Q: What does r2SCAN shifted to the HSE06 gap give for tetragonal La2Fe2O3S2 in I4/mmm, No. 139?
A: The optical absorption edge at 1 μm⁻¹ (direct transitions only) is 3.27 eV, the calculated absorption onset relative to the band gap is 0.22 eV, the optical absorption edge at 10 μm⁻¹ (direct transitions only) is 3.32 eV, the α_dir(589 nm) is 0.00 per μm and the theoretical maximum power conversion efficiency of a 0.5 μm thick solar cell from direct absorption is 2.0 %.

Q: What does r2SCAN meta-GGA give for hexagonal LaNiCu in P-6m2, No. 187?
A: The calculated Eg is 0.0 eV.